DFT (PBEsol) gives a 3-atom Sn cluster on bare TiN(111), ending in Ti (lowest form found, unreacted with the surface) (remark: the same calculation in r2SCAN+rVV10 missed its lab check; a much lower form may have been missed; the slab's magnetism may be an artefact) a cluster binding energy per atom vs. separated adatoms on the surface (positive = bound) of 0.21 eV.
r2SCAN+rVV10 predicts that Pt5 cluster adsorbed on the bare theta-TaN(0001) surface with Ta termination (lowest-lying isomer found, unreacted with the support) (remark: this method missed its lab check; the program warned about an electronic state; the slab's magnetism may be an artefact) has a cluster binding energy per atom vs. separated adatoms on the surface (positive = bound) of 0.01 eV, an E_(N−1) + E_1 − E_N (adsorbed clusters and isolated adatom) of 0.03 eV, an energy per atom relative to the bulk metal of -1.40 eV, an energy released per atom on forming the adsorbed cluster from free gas-phase atoms (positive if exothermic) of 7.51 eV and a dissociation energy into adsorbed 3-atom and 2-atom clusters of 0.21 eV.
DFT (PBEsol) gives Pd3 cluster on Ru(0001) (lowest-lying isomer found, unreacted with the support) (remark: the same calculation in r2SCAN+rVV10 missed its lab check) a cluster binding energy per atom vs. separated adatoms on the surface (positive = bound) of 0.24 eV, an E_(N−1) + E_1 − E_N (adsorbed clusters and isolated adatom) of 0.46 eV, an energy per atom relative to the bulk metal of 0.10 eV and an energy released per atom on forming the adsorbed cluster from free gas-phase atoms (positive if exothermic) of 4.34 eV.
DFT (PBEsol) predicts that Ir_2 on bare β-Mo₂N-type tetragonal W₂N(001) (lowest-energy structure found, surface reactions included) (remark: the same calculation in r2SCAN+rVV10 missed its lab check; it reacts with the surface, and a lower structure may well be missing; the surface is metastable, as it has a lower form) has a cluster binding energy per atom vs. separated adatoms on the surface (positive = bound) of 0.05 eV, an energy per atom relative to the bulk metal of 0.05 eV and an energy released per atom on forming the adsorbed cluster from free gas-phase atoms (positive if exothermic) of 8.32 eV.
r2SCAN+rVV10 gives a 3-atom Ti cluster on Si(100)-(2×1):H with one H on each dimer atom (lowest-energy structure found, surface reactions included) (remark: this method missed its lab check; an atom lies within the surface; it reacts with the surface, and a lower structure may well be missing) a cluster binding energy per atom vs. separated adatoms on the surface (positive = bound) of 1.21 eV, an energy per atom relative to the bulk metal of 0.66 eV and an energy released per atom on forming the adsorbed cluster from free gas-phase atoms (positive if exothermic) of 4.21 eV.
HSE06+D3(BJ)//r2SCAN+rVV10 predicts that Rh_6 cluster on the clean α-MoO₃(010) surface (lowest-lying isomer found, unreacted with the support) (remark: the same calculation in r2SCAN+rVV10 missed its lab check; an atom lies within the surface; the program warned about an electronic state) has a cluster binding energy per atom vs. separated adatoms on the surface (positive = bound) of 0.25 eV, an energy released per atom on forming the adsorbed cluster from free gas-phase atoms (positive if exothermic) of 3.15 eV and a dissociation energy into adsorbed 4-atom and 2-atom clusters of 0.22 eV.
r2SCAN+rVV10 gives the TaC(100)-supported Ru_3 cluster (bare support) (lowest-lying isomer found, unreacted with the support) (remark: this method missed its lab check) a cluster binding energy per atom vs. separated adatoms on the surface (positive = bound) of 0.68 eV, an E_(N−1) + E_1 − E_N (adsorbed clusters and isolated adatom) of 1.01 eV, an energy per atom relative to the bulk metal of 1.38 eV and an energy released per atom on forming the adsorbed cluster from free gas-phase atoms (positive if exothermic) of 5.29 eV.
r2SCAN+rVV10 predicts that 3-atom Ir cluster on α-cristobalite SiO₂(101) with 4.9 F per 100 Å² (lowest-lying isomer found, unreacted with the support) (remark: this method missed its lab check; an atom lies within the surface; rests on an intact structure that is metastable against reacting with the surface) has a cluster binding energy per atom vs. separated adatoms on the surface (positive = bound) of 2.29 eV and an E_(N−1) + E_1 − E_N (adsorbed clusters and isolated adatom) of 3.53 eV.
DFT (PBEsol) gives Pt_3 cluster on the clean α-Al₂O₃(0001) surface (lowest-lying isomer found, unreacted with the support) (remark: the same calculation in r2SCAN+rVV10 missed its lab check; the flat form isn't level) a cluster binding energy per atom vs. separated adatoms on the surface (positive = bound) of 1.53 eV, an E_(N−1) + E_1 − E_N (adsorbed clusters and isolated adatom) of 2.57 eV and an energy per atom relative to the bulk metal of 2.35 eV.
RPBE gives a 2-atom Mo cluster on bare TiC(100) (lowest form found, unreacted with the surface) (remark: the same calculation in r2SCAN+rVV10 missed its lab check) a cluster binding energy per atom vs. separated adatoms on the surface (positive = bound) of 0.45 eV, an E_(N−1) + E_1 − E_N (adsorbed clusters and isolated adatom) of 0.89 eV, an energy per atom relative to the bulk metal of 2.05 eV and an energy released per atom on forming the adsorbed cluster from free gas-phase atoms (positive if exothermic) of 3.60 eV.
r2SCAN+rVV10 gives a supported Co_5 cluster on a single layer of MoSe₂ (lowest-lying isomer found, unreacted with the support) (remark: this method missed its lab check; rests on an intact structure that is metastable against reacting with the surface) a cluster binding energy per atom vs. separated adatoms on the surface (positive = bound) of 0.72 eV, an E_(N−1) + E_1 − E_N (adsorbed clusters and isolated adatom) of 1.03 eV, an energy released per atom on forming the adsorbed cluster from free gas-phase atoms (positive if exothermic) of 2.71 eV and a dissociation energy into adsorbed 3-atom and 2-atom clusters of 1.63 eV.
r2SCAN+rVV10 predicts that Al4/MoS₂ monolayer, freestanding, with 1 in 16 top S atoms vacant (lowest-lying isomer found, unreacted with the support) (remark: this method missed its lab check; each separated part has a vacancy of its own) has a cluster binding energy per atom vs. separated adatoms on the surface (positive = bound) of 0.01 eV, an E_(N−1) + E_1 − E_N (adsorbed clusters and isolated adatom) of 0.06 eV and a dissociation energy into adsorbed 2-atom and 2-atom clusters of -0.47 eV.